First-principles data

A Ge atom (bonded to 2 H, and to 3 Cu of the surface) of intact adsorbed GeH2 on adsorbate-free Cu(111) (adsorption density 1.14 nm⁻²) was studied in r2SCAN ΔSCF on r2SCAN+rVV10 geometries (remark: its lab check passed, but had no case like this; a 3p hole stands in for the 3d one; at best metastable, as a reacted form is lower), where its Ge 3d5/2 core-level binding energy relative to EF (calibrated against one experimental peak) equals 28.54 eV.

A surface Ge atom (bonded to 2 H and 2 Ge; 0.1 Å above the adsorbate-free surface's top heavy atom) beside reacted H2O2 (split into 2 × OH (on Si)) on Si₀.₅Ge₀.₅(100)-(2×1):H with one H per dimer atom (adsorption density 0.82 nm⁻²) was studied in PBEsol ΔSCF on r2SCAN+rVV10 geometries (remark: one random arrangement of the alloy; a 3p hole stands in for the 3d one; other products may be lower), where its Ge 3d5/2 core-level binding energy (CLBE, from the surface's pre-adsorption vacuum level, aligned to one measured peak) equals 34.23 eV and its Ge 3d5/2 chemical shift referenced to the substrate's own Ge 3d5/2 line equals 0.55 eV.

A Ge atom (in GeH3; bonded to 3 H, and to 3 Ru of the surface) of reacted GeH4 (split into GeH3 (on Ru) and H (on Ru)) on Ru(0001) slab with an ordered (2×2) overlayer of O adatoms in threefold hcp positions (¼ monolayer) (adsorption density 0.99 nm⁻²) was studied in r2SCAN ΔSCF on r2SCAN+rVV10 geometries (remark: its lab check passed, but had no case like this; a 3p hole stands in for the 3d one; other products may be lower), where its Ge 3d5/2 core-level binding energy relative to EF (calibrated against one experimental peak) equals 29.20 eV.

Within HSE06 ΔSCF on r2SCAN+rVV10 geometries, a surface Ge atom (bonded to 3 Ge, and to Cl of the adsorbate; 0.5 Å below the adsorbate-free surface's top heavy atom) beside reacted HCl (split into Cl (on Ge) and H (on Ge)) on bare Ge(100), with buckled dimers (p(2×2)) (coverage 0.78 per nm²) (remark: a 3p hole stands in for the 3d one; other products may be lower) is found to have a Ge 3d5/2 core-level binding energy (CLBE, from the surface's pre-adsorption vacuum level, aligned to one measured peak) of 34.28 eV and a Ge 3d5/2 chemical shift referenced to the substrate's own Ge 3d5/2 line of 0.46 eV.

Within PBEsol ΔSCF on r2SCAN+rVV10 geometries, a Ge atom (in ClGe; bonded to Cl, and to 3 Ir of the surface) of reacted GeCl4 (split into ClGe (on Ir) and 3 × Cl (on Ir)) on (2×2)-O_fcc/Ir(111) at θ_O = 0.25 (adsorption density 0.98 nm⁻²) (remark: its lab check passed, but had no case like this; a 3p hole stands in for the 3d one; other products may be lower) is found to have a Ge 3d5/2 core-level binding energy relative to EF (calibrated against one experimental peak) of 29.63 eV.

A Ge atom (in GeH2; bonded to 2 H, and to 2 Ru of the surface) of reacted GeH4 (split into GeH2 (on Ru) and 2 × H (on Ru)) on clean RuAl(110) surface (adsorption density 1.00 nm⁻²) was studied in PBEsol ΔSCF on r2SCAN+rVV10 geometries (remark: its lab check passed, but had no case like this; a 3p hole stands in for the 3d one; other products may be lower), where its Ge 3d5/2 core-level binding energy relative to EF (calibrated against one experimental peak) equals 28.61 eV.

A Ge atom (in F3Ge; bonded to 3 F, and to O of the surface) of reacted GeF4 (split into F3GeHO (with OH from the slab, with no bond to the surface) and F (on Si)) on α-cristobalite SiO2(101) with 4.9 single silanols per nm² (coverage 0.61 per nm²) was studied in HSE06 ΔSCF on r2SCAN+rVV10 geometries (remark: its lab check passed, but had no case like this; a 3p hole stands in for the 3d one; other products may be lower), where its Ge 3d5/2 core-level binding energy (CLBE, from the surface's pre-adsorption vacuum level, aligned to one measured peak) equals 39.41 eV.

Within PBEsol ΔSCF on r2SCAN+rVV10 geometries, a Ge atom (in GeH; bonded to H, and to 4 Mo of the surface) of reacted GeH4 (split into GeH (on Mo) and 3 × H (on Mo)) on bare Mo(110) (coverage 0.89 per nm²) (remark: its lab check passed, but had no case like this; a 3p hole stands in for the 3d one; other products may be lower) is found to have a Ge 3d5/2 core-level binding energy relative to EF (calibrated against one experimental peak) of 28.58 eV.

A Ge atom (bonded to 2 O and N) of gaseous bis(1-dimethylamino-2-methyl-2-propoxo)germanium (Ge(dmamp)2) (molecule in vacuo) was studied in r2SCAN ΔSCF on r2SCAN+rVV10 geometries (remark: a 3p hole stands in for the 3d one), where its Ge 3d5/2 core-electron binding energy (CEBE) relative to vacuum after calibration to a single measured line equals 34.71 eV, its Ge 3d5/2 core-level shift with respect to Ge bound to 4 H atoms in gaseous GeH₄ equals -2.14 eV, its initial-state part of BE(Ge 3d5/2) − BE(3d5/2 of Ge bonded to 4 H in GeH₄ gas) equals -1.28 eV and its final-state component ΔE_final of the Ge 3d5/2 shift from Ge bonded to 4 H in GeH₄ gas equals -0.86 eV.

Within PBEsol ΔSCF on r2SCAN+rVV10 geometries, a Ge atom (bonded to 4 Cl, and to O of the surface) of intact adsorbed GeCl4 on amorphous Al₂O₃ surface with OH at an areal density of 7.2 nm⁻² (adsorption density 0.90 nm⁻²) (remark: its lab check passed, but had no case like this; one small patch, and a learned potential made the glass; the surface is metastable, as it has a lower form; a 3p hole stands in for the 3d one; a bond of the surface opens) is found to have a Ge 3d5/2 core-level binding energy (CLBE, from the surface's pre-adsorption vacuum level, aligned to one measured peak) of 37.27 eV.